DFT results

crystal & functional & Gibbs energy of GB segregation [eV] & E_seg,min [eV] & solute misfit volume [Å3] \\
\hline
Ir(W) alloy at 600 K & DFT-r2SCAN & -0.195 & -0.282 & 1.332 \\
Ni(Tl) alloy at 500 K & DFT-r2SCAN & -0.952 & -1.347 & 10.861 \\
Pd(W) alloy at 600 K & DFT-r2SCAN & -0.253 & -0.555 & -0.560 \\
Ni(Au) alloy at 400 K & DFT-r2SCAN & -0.609 & -0.970 & 7.645 \\
Pd(Mg) alloy at 650 K & DFT-r2SCAN & -0.010 & -0.103 & 0.571 \\
Ti(Ga) alloy at 750 K & DFT-r2SCAN & -0.239 & -0.183 & -3.823 \\
Sn in Mo at 900 K & DFT-r2SCAN & -0.810 & -1.173 & 3.962 \\
Ir(P) alloy at 800 K & DFT-r2SCAN & -1.868 & -2.278 & 0.020 \\
As in Ru at 550 K & DFT-r2SCAN & -1.048 & -1.279 & 1.249 \\
Ru(Cu) alloy at 700 K & DFT-r2SCAN & -0.552 & -0.694 & -1.188 \\
N in Ru at 400 K & DFT-r2SCAN & -1.233 & -2.051 & 8.052 \\
Ir in Ru at 900 K & DFT-r2SCAN & -0.118 & -0.123 & 0.677 \\
Ru(Rh) alloy at 900 K & DFT-r2SCAN & -0.189 & -0.240 & 0.180 \\
Ti(Rh) alloy at 800 K & DFT-r2SCAN & -0.628 & -0.770 & -4.959 \\
Cu(Sc) alloy at 850 K & DFT-r2SCAN & -0.798 & -0.983 & 9.337 \\
Au(I) alloy at 900 K & DFT-r2SCAN & -0.608 & -0.981 & 14.372 \\
Br in Al at 550 K & DFT-r2SCAN & -1.564 & -1.928 & 12.836 \\